| Compound | Space group | Functional | Lowest optical phonon at the zone centre (negative if imaginary) [cm⁻¹] |
|---|---|---|---|
| TaNbAsSb | Pmm2 | r2SCAN | 55.04 |